Computed values

compound, case, method, remark, result
bare (100)-oriented germanium surface with asymmetric dimers in a primitive (2×2) pattern, "surface Ge atom (bonded to 4 Ge, and to Hf of the adsorbate; 1.7 Å below the adsorbate-free surface's top heavy atom) beside the adsorbed product of the step HfCl4 → HfCl3* + Cl*, adsorbed at an areal density of 0.78/nm²", r2SCAN+rVV10, the product may have lower forms, shortest bond length Ge-Ge 2.48 Å; longest bond length Ge-Ge 2.56 Å; bond length Ge-Hf (to the adsorbate) 3.02 Å
amorphous In-Zn-O with In:Zn = 1:1, "In atom (bonded to 6 O; 3.87 Å from the defect) at an O vacancy (charge +2; the missing O was bonded to 2 In and 1 Zn; nearest metals In at 2.0 Å, In at 2.1 Å, Zn at 2.8 Å, Zn at 3.3 Å and Zn at 3.5 Å)", LAK on r2SCAN geometries, "such values missed their lab check, which had only other elements; a learned potential made the glass", quadrupole coupling C_Q of ¹¹⁵In -148 MHz
gas-phase reaction BH2OH → BH2O + H, -, ωB97M(2)//PBE0-D3(BJ), not checked against measurements, reaction enthalpy at 298 K 420.1 kJ/mol
peroxide defect formed by hole self-trapping (charge state +2) in amorphous In-Ga-Zn-O (In:Ga:Zn = 5:1:3), "within a few angstroms of a valence-band-edge oxygen atom, originally with one zinc neighbor at 1.89 Å and indium neighbors at 2.07, 2.24 and 2.24 Å", r2SCAN, "a learned potential made the glass; not checked against measurements, and a related check on crystals missed; a single hole may be bound too weakly; one site in one model; the holes would rather be in the valence band", effective correlation energy U 0.55 eV
anatase-type TiO2 with Ti-site co-doping by 1 Dy and 1 Ta per 8 formula units, "most favorable arrangement found, P1 symmetry, no external stress, a ≤ b in the ideal anatase frame", r2SCAN+rVV10, "this method missed its lab check; functionals disagree on whether it's polar; the cell is polar, so this may be a frozen ferroelectric's response", soft-mode frequency along a 137 cm-1; soft-mode frequency along b 127 cm-1; soft-mode frequency along c 269 cm-1; soft-mode share of the ionic permittivity along a 0.20; soft-mode share of the ionic permittivity along b 0.22; soft-mode share of the ionic permittivity along c 0.19
gas-phase reaction W((CH3)3CN)2(N(CH3)2)2 → W((CH3)3CN)2(N(CH3)2) + N(CH3)2, -, ωB97M-V//PBE0-D3(BJ), not checked against measurements, reaction enthalpy at 298 K 344.6 kJ/mol
Zn-Zr co-doped wurtzite GaN with 16.7% Zn and 16.7% Zr on the cation sites, "(0001) film, biaxial strain ε = -2%, one quasi-random cation arrangement in a Ga32Zn8Zr8N48 cell", r2SCAN+rVV10, not checked against measurements, static permittivity perpendicular to c (at fixed strain) 10.98; static permittivity along c (at fixed strain) 13.44
bare (101) surface of anatase TiO2, "ordered monolayer of the thiol C12H10S (R-SH → RS* + H*, R = biphenyl-4-yl, H* on a surface anion)", r2SCAN+rVV10 on rev-vdW-DF2 geometries, "not checked against measurements; a small difference, which magnifies errors; at one density or more, protons moved, so the layer isn't quite the equation's product", "reaction energy per added molecule (on going from 2.58 to 3.45 per nm², negative if favourable) -1.1 eV; reaction energy per added molecule (on going from 3.45 to 5.17 per nm², negative if favourable) -0.2 eV"
host Zn-O bond close to the interface of an amorphous HfO2 film on amorphous InGaZnO4, "0.4 Å into the amorphous HfO2 from interface 1, total charge 0, reaction: Zn-O + H2 → Zn-H + H-O", r2SCAN, one path at one site in one model; the products have a lower arrangement; not checked against measurements, energy of the final state relative to the neutral site alone and H2 in the gas 1.84 eV
amorphous Al2O3 with 7.2 OH per nm², "reaction O-H* + MoO2Cl2 → O-MoO2Cl* + HCl at a full inhibitor layer of butylamine (bound by BuNH2 + OH* → C4H10N* + H2O; 3.6 per nm²), less one molecule per cell,, 1.11 nm² cell", r2SCAN+rVV10, an unconfirmed saddle; one patch of a glass that a learned potential made; the slab has a lower form, Bader charge of the reacting O atom at the transition state -1.32 e; Bader charge of the reacting H atom at the transition state 0.48 e; Bader charge of the reacting Mo atom at the transition state 2.60 e; Bader charge of the reacting Cl atom at the transition state -0.56 e
"Ru(0001), with a quarter layer of O in hcp hollows (2×2)", "O atom (in C9H9O3Ru; bonded to C, and to Ru of the surface; one of 2 alike) of the adsorbed product of the step Ru(dmbd)(CO)3 → C9H9O3Ru* + H* (Ru(dmbd)(CO)3 dissociates at a C-H bond of one of the diene's methyls; dmbd = 2,3-dimethylbutadiene), coverage 0.99 per nm²", PBEsol ΔSCF on r2SCAN+rVV10 geometries, not checked against measurements; the product may have lower forms, "core-level O 1s binding-energy shift (relative to O bonded to C in gaseous Ru(dmbd)(CO)3, after adding the adsorbate-free surface's work function) -2.74 eV"
SiH3CH3* decomposition to CH3* and SiH3* over the Si-terminated (210) facet of TiSi (lattice parameters ordered b < c < a), -, optB88-vdW//rev-vdW-DF2, the same calculation in rev-vdW-DF2 missed its lab check, activation barrier from the adsorbed reactant 1.20 eV; energy of the transition state relative to the gas-phase reactant 0.11 eV
anatase-type TiO2 with Ti-site co-doping by 2 Sc and 1 Mo per 8 formula units, "stress-free Cm phase, most stable arrangement tested, ideal anatase frame with a ≤ b", PBEsol, not checked against measurements; includes local shifts around the defects, mean polar displacement of Ti along a 0.000 Å; mean polar displacement of Ti along b 0.021 Å; mean polar displacement of Ti along c 0.016 Å
hexagonal gallium mononitride, "point defect Ti_i, charge +1, spin 3/2, about C3v symmetry, nucleus: Ti with 6 N at 2.18 to 2.38 Å and 6 Ga at 2.34 to 2.56 Å, part of the defect and with the most spin", HSE06, "transition-metal guests' couplings missed their lab check; the ground state is unsure; the orbital term is left out, and may be large", axial ⁴⁷Ti hyperfine coupling b (A∥ = a + 2b) -0.53 MHz
SiHMe3 adsorbed on bare amorphous InGaZnO4, "coverage 0.86 per nm², reacted: split into SiC3H9 (on O) and H (on O), 1 Si-H bond opened", RPBE-D3//r2SCAN+rVV10, "not checked against measurements; electrons probably enter the slab's conduction band, so it's sensitive to the cell and method; one small patch, and a learned potential made the glass; other products may be lower", reactive adsorption energy from the gas (negative if exothermic) -1.85 eV
"amorphous multicomponent oxide with In, Ga and Zn cations in a mole ratio of 4:1:1", "Zn atom (bonded to 4 O at 1.89 to 2.03 Å), non-defective cell, melt-quench realization 2", HSE06 on r2SCAN geometries, such values missed their lab check; a learned potential made the glass, quadrupole coupling C_Q of ⁶⁷Zn -21.6 MHz
amorphous Si3N4 with 4.3 F and 4.3 NH per nm², "O atom (in OH; bonded to H, and to Si of the surface; accepting an H bond from N) of reacted H2O (split into OH (on Si) and H (on N)), adsorbed at an areal density of 0.86/nm²", r2SCAN on r2SCAN+rVV10 geometries, "one small patch, and a learned potential made the glass; the surface is metastable, as it has a lower form; other products may be lower", "Bader charge of O (ground state) -1.46 e; Bader charge of O (with the core hole, counting its charge) -0.98 e; adsorbate's gain of Bader electrons with the core hole (which overstates the charge transfer) 0.19"
W_Mo in free-standing monolayer 2H-MoSe2, -, r2SCAN+rVV10, not checked against measurements, formation energy when neutral (from bcc W and bcc Mo) 0.41 eV
P21/c Hf0.5Zr0.5O2 with 12.5% of the cations replaced by La and 6.25% by W, "fully relaxed, single Hf13Zr13La4W2O64 SQS", LDA, the monoclinic phase is strongly distorted; linear only in small fields, mean static permittivity (at fixed strain) 25.5; lowest principal static permittivity (at fixed strain) 19.2; middle principal static permittivity (at fixed strain) 26.7; highest principal static permittivity (at fixed strain) 30.7
4H-SiC(000-1):H, "reaction SiCl2(g) + H* → SiHCl2* (insertion in a surface bond) at a surface C atom, periodic surface cell, 0.98 nm²", HSE06-D3(BJ)//r2SCAN+rVV10 with a CCSD(T) cluster correction, not checked against measurements, adsorption energy before reaction (negative if bound) -0.43 eV; reaction energy (from the separated reactants to the product) -2.19 eV
anatase TiO2 with 1 Ca for Ti and 2 Ta for Ti in 16 formula units, "lowest arrangement found, stress-free, space group P1", DD-PBE0 on r2SCAN+rVV10 geometries, not checked against measurements, calculated band gap 3.58 eV
gas-phase dissociative electron attachment e⁻ + ScCl3(OMe2) → ScCl2(OMe2)⁻ + Cl, -, r2SCAN-D4//ωB97X-D3(BJ), not checked against measurements; a ground state's spin is unsure, thermochemical threshold energy at 0 K 5.04 eV
metathesis reaction MoO2Br2 + SiH2I2 → MoO2BrI + SiH2BrI in the gas phase, -, CCSD(T)//ωB97X-D3(BJ), "not checked against measurements; its basis overbinds saddles with such heavy atoms, so the barrier is probably too low", "activation enthalpy at 298 K (from separated reactants, singlet path) 86.3 kJ/mol"
atomic O adsorbed on bare Co(0001), coverage 1.19 per nm², r2SCAN+rVV10, -, deformation energy of the surface 0.14 eV; interaction energy of the deformed adsorbate and surface -5.77 eV; nonlocal dispersion term of the adsorption energy -0.11 eV; zero-point energy change on adsorption 0.08 eV; highest harmonic wavenumber of the adsorbate 566 cm-1